First-principles data

With GGA-PBEsol, we obtain for a neutral Li interstitial in SiC in I-4m2 (under +1% of biaxial strain in the (001) plane, 32-atom cell) a largest shift of a host atom of 0.089 Å.
Calculations on Fe4Co3NiAl8 in Pm-3m with GGA-PBE yield a calculated band gap of 0.00 eV.
Calculations on a P substitutional on As in tetragonal BaZn2As2 (site fraction 1/10) with r²SCAN yield a lattice constant a of 4.103 Å, a lattice constant c of 13.60 Å, a mean distance from the doped site to its 4 nearest neighbours of 2.473 Å and a change in volume per atom of -0.764 %.
Calculations on N substituting for O (4-fold site) in Nd2NiO4 in I4/mmm (12.5% N) with GGA-PBEsol yield a lattice constant a of 3.822 Å, a lattice constant c of 11.85 Å, a mean distance from the doped site to its 4 nearest neighbours of 2.253 Å and a change in volume per atom of -0.414 %.
Calculations on a neutral N vacancy (site 6 of 6) in ZnAl6SiN8 in Pm (32-atom cell) with GGA-PBE yield a calculated widest gap near the Fermi level of 2.206 eV and a calculated gap between filled and empty levels of 0.236 eV.
Calculations on Al8AsPSb6 in No. 38 with PET-OMAD-S+D3(BJ) (machine-learned potential) yield a longitudinal speed of sound in a polycrystal of 4.887 km/s, a transverse speed of sound in a polycrystal of 2.668 km/s and an elastic Debye temperature of 298.3 K.
Calculations on the (110) face of NaCl-type BaS (11.2 Å thick layer) with revPBE+D3 yield an ionization energy of 3.03 eV. Measurements on BaS (cubic, Fm-3m) find an ionisation energy of 4.9 eV (298 K, photoelectric threshold).
With PET-OMAD-S+D3(BJ) (machine-learned potential), we obtain for BiSbSeTe2 in No. 6 a bulk modulus of 48 GPa.